Simulation summary

When Cr1 Ga1 Ru1 V1 in F$\bar{4}$3m is calculated with SCAN+rVV10 (remark: doubtful), the net magnetization is 0.49 μB/atom.
When Ca substituting for Mg in MgVO3 in Cmcm (1 in 6) is calculated with DFT (r2SCAN), the total spin moment m$_s$ of the cell is 6 μB and the maximum atom-resolved spin moment is 0.805 μB.
When Cs1 F6 Fe1 Ga1 in P312 is calculated with DFT (r2SCAN), the unit-cell parameter a is 5.386 Å and the c is 6.449 Å.
We ran DFT (r2SCAN) on Ag1 Cu1 Ge1 Se3 in Cc and found that its mean atomic volume is 23.5 Å³ per atom.
We ran DFT (PBEsol) on neutral H$_{\mathrm{i}}$ in Be1 F3 Rb1 in P2$_1$2$_1$2$_1$ (40-atom host supercell) and found that its total spin moment m$_s$ of the cell is 1 μB.
When Ge4 La1 Ni2 Y1 in Amm2 is calculated with DFT (PBEsol), the lowest optical phonon frequency at Γ (imaginary shown as negative) is 61.45 cm^-1.
When neutral v$_{\mathrm{V}}$ (next to 2 Al and 6 V) in Al1 V7 in Cmmm (32-atom host supercell) is calculated with DFT (r2SCAN), the density of states within about 0.4 eV of the Fermi energy is 1.219 states/eV per atom.
When Zn$_{\mathrm{Ga}}$ (next to 8 Ga and 4 Mn) in Ga3 Mn2 in P4/m (1 of 18 replaced) is calculated with DFT (PBEsol), the density of states within about 0.4 eV of the Fermi energy is 0.533 states/eV per atom, the spin polarization near the Fermi level is -13.93 %, the total spin moment m$_s$ of the cell is 28.84 μB and the maximum atom-resolved spin moment is 2.500 μB.